First-principles data

* marcasite-type ruthenium diphosphide: CHGNet 0.3.0 (machine-learned potential) lowest optical-branch frequency at the BZ center (negative for an imaginary mode) -116.4 cm⁻¹
* InGaPAs (P3m1), -2.4% biaxial strain in the (0001) plane: PBEsol+D3 lowest optical-branch frequency at the BZ center (negative for an imaginary mode) 40.67 cm⁻¹
* Ir3Al (Pm-3m): DFT (r2SCAN) lowest optical-branch frequency at the BZ center (negative for an imaginary mode) 98.04 cm⁻¹
* defect chalcopyrite mercury gallium sulfide, -1% axial strain in the [001] direction: DFT (PBEsol) lowest optical-branch frequency at the BZ center (negative for an imaginary mode) 58.85 cm⁻¹, average ε$_{∞}$ 6.919, long-wavelength index of refraction (isotropic average) 2.630 [experiment: unstrained HgGa2S4 (I-4): refractive index = 2.55 (at 632.8 nm, along c, 298 K)]
* ordered InAs$_{0.6}$Sb$_{0.4}$ (R3m): MACE-MPA-0+D3(BJ) (machine-learned potential) lowest optical-branch frequency at the BZ center (negative for an imaginary mode) 24.01 cm⁻¹
* Li$_{2}$CuSb (F$\bar{4}$3m): WC lowest optical-branch frequency at the BZ center (negative for an imaginary mode) 138.6 cm⁻¹
* hafnium(IV) telluride (HfTe$_{2}$), 2D sheet: DFT (PBE) lowest optical-branch frequency at the BZ center (negative for an imaginary mode) 87.34 cm⁻¹
* SnPtSe4, sheet, +2% biaxial strain in its plane: DFT-LDA lowest optical-branch frequency at the BZ center (negative for an imaginary mode) 78.62 cm⁻¹